Calculations on interstitial H (charge 0; as H on metal; nearest metals Zn at 1.7 Å, Zn at 1.8 Å, In at 3.0 Å, Zn at 3.1 Å and Ga at 3.5 Å) in low-density amorphous InGaZnO₄ (5.24 g/cm³) with LAK on r2SCAN geometries (remark: not checked against measurements; a learned potential made the glass; the structure isn't a minimum in HSE06; this form is never the stable one in HSE06) yield an rms EPR linewidth ΔB_rms (whole pattern, In, Ga and H hyperfine structure) of 14.7 mT, a standard deviation σ of the entire In, Ga and H hyperfine pattern in ESR after removing the nucleus with the largest contribution of 7.2 mT and a spin PR (fraction of the ~170-atom supercell) of 0.053.